{"compound": "vacancy-ordered double perovskite Rb2SeBr6", "system": "pressurized to 8 GPa", "method": "mTASK", "hole effective mass (harmonic mean over directions) [mₑ]": 1.270}
{"compound": "K2HgGeSe4", "space_group": "I-42m", "method": "DFT (r2SCAN)", "remark": "doubtful", "hole effective mass (harmonic mean over directions) [mₑ]": 1.123}
{"compound": "tetragonal perovskite strontium tin oxide", "system": "uniaxial [110] strain of -1.2%", "method": "DFT (r2SCAN)", "remark": "doubtful", "hole effective mass (harmonic mean over directions) [mₑ]": 1.492}
{"compound": "lutetium triiodide (LuI3)", "space_group": "P63/m", "system": "strained +3.6% in shear between [0001] and [11-20]", "method": "r²SCAN+D3(BJ)", "hole effective mass (harmonic mean over directions) [mₑ]": 0.487, "energy difference ΔE with respect to the unstrained lattice [meV atom⁻¹]": 1.465, "shearing stress [GPa]": 0.294}
{"compound": "Al8P4As3Sb", "space_group": "P3m1", "method": "DFT (r2SCAN)", "hole effective mass (harmonic mean over directions) [mₑ]": 0.291}
{"compound": "Ba3ZnAs2O", "space_group": "P4/mmm", "system": "pressurized to 1 GPa", "method": "DFT (PBEsol)", "remark": "doubtful: the gap is so narrow that the bands may be inverted", "hole effective mass (harmonic mean over directions) [mₑ]": 0.221}
{"compound": "C3H3IN2O3", "space_group": "P21/m", "method": "HSE06+D3(BJ)", "remark": "doubtful", "hole effective mass (harmonic mean over directions) [mₑ]": 2.005}
{"compound": "MgHg2Zn3Te6", "space_group": "P3m1", "system": "under biaxial strain of -1.2% in the (10-10) plane", "method": "DFT (PBEsol)", "hole effective mass (harmonic mean over directions) [mₑ]": 0.124, "energy difference ΔE with respect to the unstrained lattice [meV atom⁻¹]": 2.158, "average in-plane stress (tensile positive) [GPa]": -0.897}
{"compound": "NaScBi2O6", "space_group": "R3", "method": "DFT (r2SCAN)", "hole effective mass (harmonic mean over directions) [mₑ]": 1.700}
{"compound": "silver aluminium oxide (AgAlO2)", "space_group": "P63/mmc", "system": "strained +2.4% in shear between [11-20] and [1-100]", "method": "GLLB-SC", "remark": "doubtful", "hole effective mass (harmonic mean over directions) [mₑ]": 3.103}
{"compound": "C3H7NO2Se", "space_group": "P212121", "method": "r²SCAN+D3(BJ)", "remark": "doubtful", "hole effective mass (harmonic mean over directions) [mₑ]": 7.500}
{"compound": "strontium nickel tungstate (Sr2NiWO6)", "space_group": "I4/m", "system": "uniaxial [001] strain of +1%", "method": "DFT (r2SCAN)", "remark": "doubtful", "hole effective mass (harmonic mean over directions) [mₑ]": 0.764}
{"compound": "Sc4Ta2O11", "space_group": "P-1", "method": "DFT (r2SCAN)", "hole effective mass (harmonic mean over directions) [mₑ]": 1.509}
{"compound": "C6H6N2O2Te", "space_group": "P-1", "system": "under biaxial strain of +1% in the (001) plane", "method": "rVV10", "hole effective mass (harmonic mean over directions) [mₑ]": 2.228, "energy difference ΔE with respect to the unstrained lattice [meV atom⁻¹]": 0.112, "average in-plane stress (tensile positive) [GPa]": 0.169}
{"compound": "InSeS", "space_group": "P21/c", "method": "TASK", "hole effective mass (harmonic mean over directions) [mₑ]": 0.995}
{"compound": "C8H2F4S4", "space_group": "C2/m", "system": "pressurized to 4.5 GPa", "method": "r²SCAN+D3(BJ)", "hole effective mass (harmonic mean over directions) [mₑ]": 1.353}
{"compound": "Sr2OPo", "space_group": "P4/nmm", "method": "BEEF-vdW", "hole effective mass (harmonic mean over directions) [mₑ]": 0.637, "polycrystalline shear modulus in the Voigt-Reuss-Hill approximation [GPa]": 17.95, "polycrystalline Young's modulus (Hill) [GPa]": 46.49, "elastic stiffness c11 [GPa]": 62.74, "elastic stiffness c12 [GPa]": 51.47}
{"compound": "HgAlInSe2Te2", "space_group": "C2", "method": "DFT (PBEsol)", "hole effective mass (harmonic mean over directions) [mₑ]": 0.185}
{"compound": "HfZrSiO6", "space_group": "I4mm", "method": "r²SCAN+rVV10", "hole effective mass (harmonic mean over directions) [mₑ]": 1.019}
{"compound": "Sr4Zr3SnO12", "space_group": "P4/mmm", "system": "pressurized to 2 GPa", "method": "mBJ", "hole effective mass (harmonic mean over directions) [mₑ]": 1.596}
{"compound": "ScNbO4", "space_group": "Cmmm", "system": "-1.6% uniaxial strain along [100]", "method": "DFT (PBEsol)", "hole effective mass (harmonic mean over directions) [mₑ]": 1.995, "energy difference ΔE with respect to the unstrained lattice [meV atom⁻¹]": 4.309, "uniaxial stress (+ tensile, − compressive) [GPa]": -7.004}
{"compound": "Sc3IrO6", "space_group": "R-3", "system": "under biaxial strain of -1% in the (0001) plane", "method": "DFT (r2SCAN)", "remark": "doubtful", "hole effective mass (harmonic mean over directions) [mₑ]": 2.444}
{"compound": "Bi2AsSe2", "space_group": "C2/m", "method": "r²SCAN+D3(BJ)", "remark": "doubtful: the gap is so narrow that the bands may be inverted", "hole effective mass (harmonic mean over directions) [mₑ]": 0.300}
{"compound": "C2H6N10O2", "space_group": "P-1", "method": "optB86b-vdW", "remark": "doubtful", "hole effective mass (harmonic mean over directions) [mₑ]": 5.867}